Computed values

- Os in P63/mmc, free-standing 1.08 nm thick (0001) film, 5 atomic layers, with 7.7 N atoms/nm² adsorbed in an ordered layer on the top face, 300 K, current along [11-20]: PBEsol on rescaled r2SCAN geometries (remark: not checked against measurements) ballistic conductance per unit width at E − EF = -0.2 eV 13.8 G₀/nm, ballistic conductance per unit width at E − EF = -0.1 eV 14.6 G₀/nm, ballistic conductance per unit width at E − EF = +0.1 eV 15.2 G₀/nm, ballistic conductance per unit width at E − EF = +0.2 eV 15.2 G₀/nm
- Si-Ge bond breaking by HF(aq) in SiGe modeled as a Si(GeH3)(OH)2-GeH3 cluster, with 6 extra explicit water molecules and 1 M etchant, via an associative route: ωB97M-V/SMD//B3LYP-D4 (remark: this method missed its lab check) Eel(reactant complex) − Eel(separated reactants) -54.1 kJ mol⁻¹, relative electronic energy of TS1 (Si–F bond forming, separated reactants = 0) -19.9 kJ mol⁻¹, Eel(INT1, adduct) − Eel(separated reactants) -40.5 kJ mol⁻¹, electronic energy of the second transition state (Si–Ge bond breaking) with respect to the isolated reactants -26.2 kJ mol⁻¹, Eel(INT2, bond cleaved, new group on the center) − Eel(separated reactants) -36.0 kJ mol⁻¹, electronic energy change from the separated reactants to transition state 3 (hydrogen transfer) -17.8 kJ mol⁻¹
- Al2O3/Si(001), Si dangling bond (backed by two Si and one O) (charge +1; 0.1 Å into the Si from the interface; nearest its centre are Si at 0.0 Å, O at 1.7 Å and O at 1.8 Å) in a stack: PBEsol on HSE06 geometries (remark: atoms' shifts narrowly missed their lab check; one small model of the interface) defect-induced O 1s core-level binding-energy shift without final-state effects, for an individual atom 3.3 Å from the defect centre 0.07 eV, defect-induced Si 2p core-level binding-energy shift without final-state effects, for an individual atom 3.3 Å from the defect centre 0.61 eV, defect-induced O 1s core-level binding-energy shift without final-state effects, for an individual atom 3.5 Å from the defect centre 0.54 eV, defect-induced Al 2p core-level binding-energy shift without final-state effects, for an individual atom 3.6 Å from the defect centre 1.65 eV, change in O 1s binding energy on introducing the defect (initial-state model, single atom, lower in value of 2 kinds of site 3.8 Å from the defect centre) 0.19 eV, defect-induced chemical shift of the oxygen 1s binding energy (initial state, one atom, higher-valued of 2 environments at 3.8 Å from the defect centre) 0.36 eV
- InAl3P4 in P-43m, Re on Al's site, an ordered alloy: HSE06 (remark: spin-orbit coupling matters here, and is left out; less sure for a partly filled d or f shell; a charge may not be stable; the host's gap may be too narrow) (+2/+1) charge transition level above the VBM 0.27 eV, (+2/+1) charge transition level below the CBM 2.13 eV
- the gas-phase dissociative ionization e⁻ + GeH2(NMe2) → GeH2 + NMe2⁺ (rearranged) + 2 e⁻: ωB97M-V//ωB97X-D3(BJ) (remark: not checked against measurements) thermochemical threshold at 0 K 7.76 eV
- fluorinated β-Ga2O3 (010) surface with an F coverage of 11.6 nm⁻², ligand transfer F* + B(OCH3)3 → OCH3* + BF(OCH3)2, which hands OCH3 to a top Ga atom (originally bonded to 3 F and 2 O), in-plane supercell area: 1.37 nm2: RPBE//r2SCAN+rVV10 (remark: not checked against measurements; the surface is metastable, as it has a lower form) initial-state adsorption energy E_ads (negative values indicate binding) -0.14 eV, ΔEr from isolated reactants to desorbed products 0.20 eV, reaction energy to the adsorbed products, referenced to the separated reactants, excluding desorption 1.15 eV, ΔE_des of the gaseous product -0.94 eV, E_rxn for the most stable form of the surface found, isolated reactants to isolated products -0.20 eV
- TiN(001)/a-Al2O3/TiN(001) MIM structure with 5.2 added oxygen atoms per nm², O atom (bonded to 1 Ti at 1.85 Å and 2 Al at 1.98 to 2.00 Å; bonded to the added Ti; 3.9 Å into the amorphous Al2O3 from the electrode's outer plane) at Ti on Al's site (2.2 Å into the amorphous Al2O3 from the electrode's outer plane) in a stack: PBEsol ΔSCF on r2SCAN geometries (remark: atoms' shifts narrowly missed their lab check; one small model of the interface; the stack has a lower, rebuilt form; the oxide's binding energies are probably too high) Fermi-level-referenced O 1s binding energy (calibrated with one measured line) 530.31 eV
- corundum (Al2O3), C-on-Al substitution paired with a Ga-on-Al substitution, charge 0, spin 1/2, about C1 symmetry, nucleus: O with 4 Al at 1.84 to 1.97 Å, 2.56 Å from the atom with the most spin: HSE06 (remark: this charge is never the stable one) a_iso(¹⁷O) -7.79 MHz, ¹⁷O dipolar hyperfine coupling T (A∥ = a_iso + 2T) -2.97 MHz, ¹⁷O NQCC 2.53 MHz, quadrupole asymmetry parameter 0.52, spin density integrated over the atom's Voronoi cell 0.019 electrons, Ns↑ − Ns↓ in the atom's PAW sphere 0.001 electrons
- amorphous indium gallium oxide with an atomic In:Ga ratio of 1:2, O atom (neighbours Ga at 2.05 Å (which has 5 O), In at 2.13 Å (4 O), Ga at 2.14 Å (6 O), In at 2.17 Å (6 O)), defect-free, melt-quenched sample 1, broadened by 1 eV, energy scale aligned to the experimental peak of ZnO: r2SCAN with a full core hole (remark: such values missed their lab check; a learned potential made the glass) O K-edge absorption onset at a cross section of 0.25 Mb 531.74 eV, O K-edge XAS centroid (528–548 eV) 538.42 eV, O K-edge XAS peak position (1st of 2 peaks) 533.2 eV, O K-edge XAS peak position (peak 2 of 2) 538.9 eV
- amorphous In-Ga-Zn-O (In:Ga:Zn = 1:2:1), O atom (bonded to 2 Ga and 1 Zn; 3.56 Å from the defect) at an O vacancy (charge +2; the missing O was bonded to 2 Ga and 1 Zn; nearest metals Ga at 1.9 Å, Zn at 2.3 Å, Ga at 2.6 Å, Zn at 3.2 Å and Zn at 3.2 Å): r²SCAN (remark: not checked against measurements; a learned potential made the glass; without the cell's charged background, about 0.2 eV higher per unit of positive charge; with the core hole its sign may differ) initial-state oxygen 1s core-electron binding energy minus its mean value in the film without defects -0.30 eV, initial-state O 1s core-level binding energy shift relative to the same atom in the defect-free structure 0.03 eV
- wurtzite GaN, Mg-on-Ga substitution paired with interstitial F, -1 charge state, S = 1/2, symmetry close to Cs: r2SCAN on HSE06 geometries total spin population on the F atoms 0.08 electrons, total spin population on the Ga atoms -0.01 electrons, total spin population on the Mg atoms 0.00 electrons, total spin population on the N atoms 0.93 electrons
- amorphous In-Ga-Zn-O (In:Ga:Zn = 3:2:1), O atom (bonded to 2 In and 1 Ga; 3.36 Å from the defect) at an O vacancy holding one H (charge +1; as H on metal; the missing O was bonded to 3 In; nearest metals In at 2.0 Å, In at 2.5 Å, In at 3.2 Å, In at 3.3 Å and Ga at 3.5 Å): LAK on r2SCAN geometries (remark: such values missed their lab check; a learned potential made the glass) C_Q(¹⁷O) 5.55 MHz
- β-Si3N4(10-10) bearing 4.5 NH2 and 4.5 NH per nm², following the adsorption of 4.5 HF per nm², in-plane supercell area: 1.32 nm2: r2SCAN+rVV10 VBM of the upper half of the slab vs. vacuum -4.75 eV, LUMO energy of the top half of the slab with respect to the vacuum level -0.54 eV
- the gas-phase ligand exchange SiF(CH3)3 + Al(CH3)3 → Si(CH3)4 + Al(CH3)2F: ωB97M-V//ωB97X-D3(BJ) (remark: not checked against measurements) H(products) − H(reactants) at 298 K -43.2 kJ mol⁻¹, ΔGr at 1 bar and 100 °C -39.7 kJ mol⁻¹, ΔGr at 1 bar and 200 °C -39.2 kJ mol⁻¹, ΔGr at 1 bar and 300 °C -38.7 kJ mol⁻¹, ΔGr at 1 bar and 400 °C -38.3 kJ mol⁻¹
- pristine C54 TiSi2(001), O atom (in C3CoO3; bonded to C, and to Ti of the surface; O-C 1.18 Å, O-surface Ti 2.43 Å) of reacted Co(CO)3(NO) (split into C3CoO3 (on Si and Ti), N (on Si and Ti) and O (on Si and Ti)), surface concentration Γ = 0.64 nm⁻²: r2SCAN on r2SCAN+rVV10 geometries (remark: the thin slab distorts; the surface is metastable, as it has a lower form; other products may be lower) atoms-in-molecules (AIM) charge on O in the ground state -1.22 e, QTAIM charge of O in the presence of the core hole, including the hole's charge -0.78 e, gain in QTAIM electron population of the adsorbate due to the core hole (exaggerates the charge transfer) 0.82
- 2H-MoS2 in P63/mmc, Cl on S's site, net spin 0 μB at charge +1 and 1 μB at charge 0: HSE06 (remark: the carrier changes its orbital on the way; such barriers missed their lab check, and real ones can be far lower) classical barrier to hole trapping by the defect in charge state 0, from configuration-coordinate curves 0.18 eV
- ordered In0.75Al0.25As in P-43m, No. 215, Be-on-In substitution, ordered alloy: DD-RSH-CAM distance between Be and its nearest neighbor As in the -1 charge state 2.31 Å, off-centre displacement of the Be atom at charge -1 0.01 Å
- gaseous SnCl2(NMe2), name: dichloro(dimethylamido)tin: PBE0-D3(BJ)//ωB97X-D3(BJ) (remark: not checked against measurements; the ion is at best metastable) IP_ad 8.02 eV
- transition state of the gas-phase ligand exchange Ti(CH3)2Cp2 + SiH2Cl2 → Ti(CH3)Cp2Cl + SiH2ClCH3, singlet pathway: ωB97X-D3(BJ) breaking titanium–carbon bond distance 2.63 Å, Mayer bond order of the scissile titanium–carbon bond 0.37, breaking silicon–chlorine bond distance 2.58 Å, Mayer bond order of the scissile silicon–chlorine bond 0.48, incipient Ti–Cl bond distance 3.70 Å, Mayer bond order of the incipient Ti···Cl bond 0.15
- Ga-vacancy defect near the interface of a pseudomorphically strained Al0.25Ga0.75N epilayer on GaN(0001), 6.2 Å into GaN from interface 1, Ga-face GaN (0001) / Al0.25Ga0.75N, 4-fold N coordination: HISS (remark: one site in one model; a broken-symmetry spin state; the same calculation in HSE06 missed its lab check) effective correlation energy U_eff at charge state 0 0.39 eV
- wurtzite AlN in P63mc, Ir on Al's site, net spin 2 μB at charge 0 and 3 μB at charge -1: HSE06 generalised configuration coordinate offset ΔQ between the 0 and -1 charge states 4.81 amu^½ Å, largest single-atom relaxation between charge states 0 and -1 0.34 Å
- diamond (C), Al on a lattice site paired with Sn on a lattice site, charge 0, spin 1/2, about Cs symmetry, nucleus: C with 4 C at 1.48 to 1.59 Å, 2.3 Å from the atom with the most spin, mean of 2 alike: r2SCAN on HSE06 geometries (remark: in a test radical the isotropic part was over 25% off the all-electron value) carbon-13 contact hyperfine coupling 35.3 MHz, b(¹³C) (where A∥ = a + 2b) 1.91 MHz
- zinc-blende GaAs in F-43m, As on Ga's site next to Ga on As's site, charge +1, spin 1/2, about Cs symmetry, nucleus: Ga with 4 As at 2.45 to 2.47 Å, 6.17 Å from the atom with the most spin, mean of 2 alike: HSE06 (remark: probably depends on the cell's size; sensitive to the k-mesh; the isotropic part lacks core polarization) A_iso(⁶⁹Ga) 13.9 MHz, dipolar hyperfine coupling T(⁶⁹Ga) (A∥ = A_iso + 2T) 6.67 MHz
- rearranged form of bare monoclinic ZrO2(001), after replacing 5.6 O per nm² by S, reaction O(surface) + H2S(g) → S(surface) + H2O(g), 1.07 nm² cell: r2SCAN+rVV10 (remark: not checked against measurements; a rebuilt layer, which a real surface needn't reach) integral reaction energy at this coverage, averaged from zero coverage -0.09 eV, coverage-averaged reaction energy, 2.8 nm⁻² → this coverage 0.11 eV